Simulation summary

crystal; space group; theory; density ρ [g cm⁻³]; avg. NN distance rNN [Å]; a-axis lattice constant [Å]; cell length b [Å]; cell parameter along the c axis [Å]; angle between the a and c axes of the conventional cell [degrees]
CdHgW2O8; P2; GGA-PBEsol; 8.763; 1.911; 5.084; 5.922; 5.091; 91.36